DFT results

formula & case & functional & remark & change in the barrier to electrons at the gate electrode (positive when the effective work function goes up) [eV] \\
\hline
O on N's site in a stack of amorphous HfO$_2$ between TiN(111) electrodes with 5.2 more O per nm² & 6-fold Ti-coordinated site in the electrode, 3.6 Å from interface 1, 8.6×10¹³ cm⁻² & DFT (PBEsol) & one site in one model; the oxide holds a little charge at the Fermi level; only its sign was checked against measurements & 0.00 \\